We ran HSE06 (partly with r2SCAN force constants) + T-matrix and Boltzmann transport on a H atom occupying a N lattice site (H_N) in AlN (q = -1, S = 1/2, H displaced into an interstitial-vacancy-like configuration, defect density 1e20 cm⁻³, without electron-phonon scattering, isotropic average) (remark: the same calculation in r2SCAN missed its lab check on dopants that give free carriers; the defect's scattering is probably a little low; leaves out scattering by the defect's spin or reorientation; the change in the bonds probably reaches beyond the atoms calculated; from a small supercell, whose images affect the defect strongly; rough, as a distortion around the defect is nearly unstable) and found that its 200 K lattice thermal conductivity is 141 W m⁻¹ K⁻¹, its 400 K lattice thermal conductivity is 86.0 W m⁻¹ K⁻¹ and its 600 K lattice thermal conductivity is 65.1 W m⁻¹ K⁻¹.
When the 8-formula-unit perovskite CaTiO3 cell containing 1 Y and 1 Nb in place of Ti atoms (most stable configuration found, fully relaxed, P1 symmetry, pseudocubic a ≤ b ≤ c, clamped single-domain values at 0 K) is calculated with r2SCAN+rVV10 with PBEsol's Born charges and ε∞ (remark: this method missed its lab check; the cell is polar, so this may be a frozen ferroelectric's response; r2SCAN+rVV10 overestimates undoped CaTiO3's permittivity), the smallest principal component of the static permittivity tensor is 76.9, the median eigenvalue of the static permittivity tensor ε_s is 154 and the largest principal component of the total (electronic + ionic) static dielectric tensor is 194.
When Mg on Si's site next to a vacancy of C in 4H-SiC (space group P63mc) (4H polytype, charge +1, spin 1/2, on the hexagonal site of Si and the quasi-cubic site of C, about C1 symmetry, nucleus: Mg with 3 C at 2.08 to 2.21 Å, part of the defect, 2.21 Å from the atom with the most spin) is calculated with DD-PBE0 on HSE06 geometries (remark: the isotropic part lacks core polarization), the ²⁵Mg Fermi contact term a_iso is 8.16 MHz and the anisotropic ²⁵Mg hyperfine coupling constant b (A∥ = a + 2b) is -3.25 MHz.
We ran DD-r2SCAN on As on C's site next to B on C's site in C (space group Fd-3m) (in its lowest form at each charge) and found that its relaxation volume of the defect with charge 0 is 12.3 Å³, its slope of the defect formation energy versus biaxial strain in the (001) plane (tensile positive) for charge state 0 is -645 meV/%, its strain derivative of the defect formation energy for uniaxial stress along [110] (tensile strain positive), charge state 0, minimum over defect orientations is -320 meV/% and its dE_f/dε for uniaxial stress ∥ [110] (ε > 0 in tension, q = 0, max. over orientations) is -318 meV/%.
When the surface reaction SiClI* → SiI* + Cl* on the Si-terminated IrSi(011) surface (axes b < a < c) is calculated with harmonic transition-state theory on rev-vdW-DF2 (remark: this method missed its lab check on barriers), the log10 k_fwd (s⁻¹) at 200 °C is 7.9, the log10 k_fwd (s⁻¹) at 300 °C is 8.7 and the log10 k_fwd (s⁻¹) at 400 °C is 9.3.
We ran optB88-vdW//rev-vdW-DF2 on CH3N(CH3)CH2C(CH3)O on the Ni/Si-terminated NiSi(010) surface (b < a < c setting) (remark: the same calculation in rev-vdW-DF2 missed its lab check on binding energies) and found that its harmonic free energy of adsorption at 10 Pa and 200 °C is -1.30 eV, its harmonic free energy of adsorption at 10 Pa and 300 °C is -0.96 eV and its harmonic free energy of adsorption at 10 Pa and 400 °C is -0.62 eV.
When SiCl3F* → SiCl3* + F* on the Si-terminated (10-11) surface of hexagonal MoSi2 is calculated with r2SCAN+rVV10//rev-vdW-DF2 (remark: not checked against measurements), the reaction energy with each species adsorbed separately is -0.21 eV.
We ran transition-state theory on HSE06-D3(BJ)//r2SCAN+rVV10 on the ligand transfer F* + Hhfac → hfac* + HF, which hands hfac to a top Si atom (originally bonded to 3 O and 1 F) on α-cristobalite SiO2(101) with an F coverage of 4.9 nm⁻² (1.63 nm² surface cell) (remark: r2SCAN+rVV10 missed its lab check on barriers; the products lie above the transition state) and found that its log10 of the rate of passing over the activation barrier in s⁻¹ per available site, gas reactant at 1 Torr, 150 °C is -12.3, its log10 of the rate of passing over the activation barrier in s⁻¹ per available site, gas reactant at 1 Torr, 250 °C is -10.1, its log10 of the rate of passing over the activation barrier in s⁻¹ per available site, gas reactant at 1 Torr, 350 °C is -8.7, its log10 of the unimolecular rate constant in s⁻¹ at 150 °C, adsorbed state to transition state is -4.0, its log10 of the unimolecular rate constant in s⁻¹ at 250 °C, adsorbed state to transition state is -1.0 and its log10 of the unimolecular rate constant in s⁻¹ at 350 °C, adsorbed state to transition state is 1.0.
When charge-compensated Yb-doped tetragonal ZrO2 (P42/nmc) with Yb on 12.5% of cation sites and vacancies on 3.12% of O sites (stress-free, Zr28Yb4O62 SQS supercell, one configuration) is calculated with r2SCAN+rVV10 (remark: this method missed its lab check), the average low-frequency dielectric constant at constant strain is 33.2, the lowest principal static dielectric constant at constant strain is 24.1, the intermediate principal clamped static permittivity ε^S is 37.2 and the largest principal static dielectric constant at fixed strain is 38.3.
When the reaction AlMe2(OiPr) → AlMe(OiPr)* + Me* (AlMe2(OiPr) = isopropoxodimethylaluminium) at a full inhibitor layer of acetic acid (bound by AcOH → C2H3O2* + ½ H2; 6.7 per nm²) on bare Cu(111) slab (1.48 nm² supercell) is calculated with optB88-vdW//r2SCAN+rVV10 (remark: not checked against measurements; the inhibitors move aside, over an unknown barrier), the ΔE, separated reactants → adsorbed products is -1.31 eV.
We ran r2SCAN+rVV10 + spin-orbit coupling on adsorbed Au atom (Au_ad) on free-standing monolayer 1T-ZrSe2 (remark: such values missed their lab check) and found that its (+/0) thermodynamic transition level above the valence band edge is 0.45 eV, its (+/0) thermodynamic transition level below the conduction band edge is 0.24 eV, its absolute (+1/0) transition level (vacuum level = 0) is -5.39 eV, its (0/-) thermodynamic transition level above the valence band edge is 0.70 eV, its (0/-) thermodynamic transition level below the conduction band edge is -0.01 eV and its absolute (0/-1) transition level (vacuum level = 0) is -5.13 eV.
When the reaction Ti-O + NH3 → Ti-NH2 + H-O of one molecule with one Ti-O bond in non-crystalline TiO2 (single typical site: bond length 1.82 Å, Ti under attack with 5 O neighbors, departing O with 2 Ti neighbors and a bond angle of 146°) is calculated with r2SCAN on r2SCAN+rVV10 geometries (remark: barely checked against measurements; a learned potential made the glass; other bonds change too; probably about 0.2 eV too low, to judge by coupled cluster on molecules; the search is unsure in glasses with a metal; the attacked bond doesn't fully break), the transition state energy E_TS (referenced to the free gas and pristine glass) is 2.47 eV and the reaction barrier measured from the molecule's most stable state beside the bond is 1.09 eV.